Formula; Theory; Result
film of hexagonal TaS2(0001) on cubic PdGa(111); r²SCAN+rVV10; "W_sep 1.39 J/m^2; shortest interatomic distance across the interface 2.51 Å; contact potential across the interface 1.49 eV"
ScSi deposited on Cd2SeTe(001); r2SCAN; specific interface energy γi -0.335 J/m^2